First-principles data

Crystal	Symmetry	Case	Functional	Remark	Result
monoclinic hafnium dioxide	P2_1/c	defect pair of a zirconium-for-hafnium substitution and a barium-for-hafnium substitution (ZrHf–BaHf), charge -1, spin 1/2, about C1 symmetry, nucleus: Hf with 7 O at 2.00 to 2.74 Å, 2.74 Å from the atom with the most spin	DD-PBE0 on HSE06 geometries	this charge is never the stable one; the isotropic part lacks core polarization	A_iso(¹⁷⁷Hf) -15.0 MHz; dipolar ¹⁷⁷Hf hyperfine coupling constant T (A∥ = a_iso + 2T) 0.31 MHz
beta-gallia	-	defect pair of a lithium-for-gallium substitution and a beryllium-for-gallium substitution (LiGa–BeGa), charge -2, spin 1/2, on the Ga site with 4 O at a mean 1.84 Å and the Ga site with 6 O at a mean 2.00 Å, about C1 symmetry, nucleus: Be with 4 O at 1.63 to 1.74 Å, part of the defect, 1.69 Å from the atom with the most spin	r2SCAN on HSE06 geometries	-	⁹Be isotropic hyperfine interaction constant a 4.05 MHz; axial component b of the beryllium-9 hyperfine tensor (A∥ = A_iso + 2b) -1.28 MHz; ⁹Be nuclear quadrupolar coupling constant CQ 0.53 MHz; ∫(ρ↑ − ρ↓) dV over the atom's Voronoi cell -0.010 electrons